Calculated properties

La3Co4Ge4 [Immm] was studied in DFT-PBE, where its highest spin magnetic moment among all atomic sites equals 0.000 μB.

Within DFT-PBEsol, Na$_2$SbNbO$_6$ [R-3] is found to have a density of 5.051 g cm⁻³, a nearest-neighbor distance averaged over all atoms of 2.053 Å, a lattice parameter a of 5.480 Å, a c lattice constant of 13.53 Å and an average distance from the Sb site to its 6 nearest neighbors of 1.982 Å.